Calculated properties

zinc-blende GaP (space group F-43m) was studied in r²SCAN+rVV10, where its surface energy of the lowest termination of (001) equals 1.405 J/m².
Within r2SCAN, RbNbSBr4 (space group C2) is found to have a bulk modulus of 10 GPa.
Ti on Cu's site in Cu2Ga2Te3S (space group C2) was studied in r²SCAN+rVV10, against HSE06's band edges, where its defect's donor level, below the conduction-band bottom equals 0.28 eV, its defect's acceptor level, above the valence-band top equals 1.20 eV, its defect's deepest level, from the nearer band edge equals 0.28 eV, its peak of the defect's emission equals 0.95 eV and its defect's classical barrier to capture equals 2.02 eV.
Within r2SCAN, BaNiZn2 (space group Cmcm) is found to have a mean energy of a set of vacancies of 1.09 eV.
A neutral In vacancy in Mg2InN (space group P63/mmc) was studied in r2SCAN, where its change of the net moment by a vacancy equals 0.00 μB.
Within r2SCAN, a (100) slab of BaRuGa3 (space group Pm-3m) is found to have a work function of 2.66 eV.
A (100) slab of Zr5TaSi4 (space group P4/m) was studied in r2SCAN, where its surface energy equals 2.13 J/m².
Sr4CdO5 (space group R-3m) was studied in r2SCAN, where its shear modulus equals 50 GPa and its Young's modulus equals 129 GPa.